Simulation summary

one He atom on free-standing monolayer 1H-MoS2 with a vacancy of one Mo and three of its S neighbours (cut from the upper face)
functional: rev-vdW-DF2 on r²SCAN+rVV10 geometries
remark: r2SCAN+rVV10 missed its lab check on the few such cases measured; the defect has reconstructed, with an atom moved to another site; partly strain, at r2SCAN+rVV10's lattice constant
transition-state energy ETS for crossing the membrane, relative to the free gas: 1.92 eV
barrier to pass through the sheet from the upper-side physisorption well: 1.94 eV

one CO molecule on free-standing trigonal-prismatic (1H) monolayer MoS₂ with a vacancy cluster of one Mo and all six surrounding S
functional: RPBE-D3(0) on r²SCAN+rVV10 geometries
remark: r2SCAN+rVV10 missed its lab check on the few such cases measured; the empty opening is metastable; one such state, which may not be the lowest
energy of the chemisorbed state relative to the free gas molecule: -2.23 eV